compound & space group & system & theory & remark & result \\
\hline
(100) tetragonal BaIrRhSn2 surface & #119 & 4.4 Å thick layer & PBEsol & - & surface energy 1.0 J/m2 \\
(110) orthorhombic CaPd2Sb surface & #62 & 7.8 Å thick layer & HISS & - & work function 4.3 eV \\
triclinic P4Sr & #2 & Ca substitutional on Sr, on 1 of 6 sublattice sites & r2SCAN0 & - & calculated widest gap near the Fermi level 1.707 eV; calculated gap between filled and empty levels 1.707 eV \\
(100) tetragonal PtS4Y5 surface & #139 & 5.9 Å thick layer & HSE06 & - & calculated band gap 0.0 eV \\
tetragonal IrMg5Pt4 & #123 & - & r²SCAN & - & lattice constant a 3.167 Å; lattice constant c 15.22 Å \\
(100) tetragonal CuSi2Zr surface & #129 & 5.5 Å thick layer & MACE-MPA-0 (machine-learned potential) & - & surface energy 1.8 J/m2 \\
rhombohedral Co4Ga3Mn & #166 & Ru substitutional on Co (8-fold site), on 1 of 16 sublattice sites & PBEsol & doubtful: the average over energy may be far from the value at the Fermi level itself, and can even change the other way & density of states within about 0.4 eV of the Fermi level 0.618 states/eV per atom; spin polarisation near the Fermi level 30.66 % \\
Sc5Ru4In & P4/mmm & (110) surface, 6.8 Å film & HSE06 & - & calculated band gap 0.0 eV \\
triclinic C4MoTaZr2 & #1 & Sc substitutional on Ta, on 1 of 4 sublattice sites & r2SCAN+SOC & - & density of states within about 0.4 eV of the Fermi level 0.343 states/eV per atom \\
L12 Co3Ta & - & Al substitutional on Ta, on 1 of 8 sublattice sites & rVV10 & - & density of states within about 0.4 eV of the Fermi level 1.248 states/eV per atom \\
hexagonal IrMn3Nb2 & #194 & neutral Ir-on-Mn antisite defect, calculated in a cell of 36 atoms & r²SCAN & - & largest shift of a host atom 0.147 Å \\
tetragonal Se5Sn4 & #87 & - & MS-B86bl & - & calculated band gap 0.0 eV \\